Computed values

Q: What does MS0 give for a neutral Hf vacancy in HfTiSi2O8 (space group C222) (48-atom cell)?
A: The net spin moment of the cell is 4.001 μB and the largest spin moment on one atom is 1.086 μB.